Computed values

We ran r2SCAN+rVV10 on C10H14F6N2O4V2 in P-1 and found that its absolute difference between majority- and minority-spin VBM energies is 2.72 eV and its absolute difference between majority- and minority-spin CBM energies is 0.00 eV.